DFT results

- indium monosulfide (InS) [#187], 2D sheet, 3-layer-thick film: rev-vdW-DF2 electron affinity 5.12 eV
- Cl$_{2}$HfN$_{2}$Zr [#160], 2D sheet, 2-layer-thick film: PBEsol (remark: doubtful) electron affinity 4.83 eV